Zn$_{5}$Te$_{2}$SSe$_{2}$ (P1), P1 ordered phase, 50% dissimilar pairs
functional: PBEsol
ΔE$_{f}$: -0.57 eV/atom

Ag$_{2}$Sb$_{2}$MnSe$_{6}$ (C2/m)
functional: HSE06
DOS near E$_{F}$ (about ±0.4 eV): 0.271 states/eV per atom
spin polarisation in the vicinity of the Fermi level: 14.64 %
largest single-site spin moment (m$_{max}$): 4.565 Bohr magnetons

Sr$_{3}$In$_{2}$O$_{4}$Te$_{2}$ (R-3m), at p = 6 GPa
functional: HSE12
calculated bandgap: 0.00 eV

C$_{2}$Cl$_{4}$N$_{3}$P (Cmcm), at p = 1 GPa
functional: HSE06+D3
calculated E$_{g}$ (direct): 4.852 eV
direction-averaged hole mass m$_{h}$ (harmonic mean): 1.576 m_0

Ti$_{2}$AgAl$_{3}$ (P6$_{3}$/mmc)
functional: vdW-DF-C09
magnetic moment per atom: 0.15 μB per atom

Re$_{3}$FeCo$_{4}$ (I4/mmm)
functional: PBEsol+DMFT
maximum long-time d-shell magnetic moment in the paramagnetic phase: 1.122 Bohr magnetons
maximum equal-time d-shell moment: 2.045 Bohr magnetons
quasiparticle mass renormalization: 1.789

Co$_{5}$CuIn$_{6}$ (Cmmm)
functional: PBEsol+DMFT
maximum long-time d-shell magnetic moment in the paramagnetic phase: 0.433 Bohr magnetons
maximum equal-time d-shell moment: 1.407 Bohr magnetons
quasiparticle mass renormalization: 1.802

NaCaCoH$_{6}$ (F-43m)
functional: vdW-DF-C09
electron effective mass m*: 0.66 m_0